Calculated properties

Within B2GP-PLYP-D3(BJ)//ωB97X-D3(BJ), the gas-phase dissociative ionization e⁻ + ZnMe(OAc) → ZnMe⁺ + OAc + 2 e⁻ (remark: not checked against measurements) is found to have a thermochemical threshold energy at 0 K of 11.75 eV.
dissociative electron capture by RhF(NH2) in the gas phase giving RhF + NH2⁻ was studied in ωB97M-V//ωB97X-D3(BJ) (remark: not checked against measurements; a ground state's spin is unsure), where its thermochemical threshold energy at 0 K equals 2.01 eV.
Within CCSD(T)//ωB97X-D3(BJ), the gas-phase dissociative electron attachment e⁻ + AlH2Ph → AlHPh⁻ + H (remark: not checked against measurements) is found to have a thermochemical threshold energy at 0 K of 2.35 eV.
the gas-phase dissociative ionization e⁻ + Fe(dmbd)(CO)2 → Fe(dmbd)(CO) + CO⁺ + 2 e⁻ (dmbd: 2,3-dimethylbutadiene) was studied in PBE0-D3(BJ)//ωB97X-D3(BJ) (remark: not checked against measurements; a ground state's spin is unsure), where its thermochemical threshold energy at 0 K equals 15.26 eV.
the gas-phase DI channel e⁻ + CrBr4 → 2e⁻ + CrBr3⁺ + Br was studied in B2GP-PLYP-D3(BJ)//ωB97X-D3(BJ) (remark: not checked against measurements; the double hybrid and the other functionals disagree; spin-contaminated; a ground state's spin is unsure), where its thermochemical threshold energy at 0 K equals 12.43 eV.
the ionizing electron–Ti(CF3)Cl3 collision producing TiCl3 + CF3⁺ + 2e in the gas phase was studied in B2GP-PLYP-D3(BJ)//ωB97X-D3(BJ) (remark: not checked against measurements), where its thermochemical threshold energy at 0 K equals 11.16 eV.
the gas-phase dissociative electron attachment e⁻ + InF3(OMe2) → InF2(OMe2) + F⁻ was studied in ωB97M-V//ωB97X-D3(BJ) (remark: not checked against measurements), where its thermochemical threshold energy at 0 K equals 1.38 eV.
Within r2SCAN-D4//ωB97X-D3(BJ), the gas-phase ion-pair formation e⁻ + MoO2Cl(OMe) → MoO2Cl⁻ + OCH3⁺ (rearranged) + e⁻ (remark: not checked against measurements; a ground state's spin is unsure) is found to have a thermochemical threshold energy at 0 K of 9.29 eV.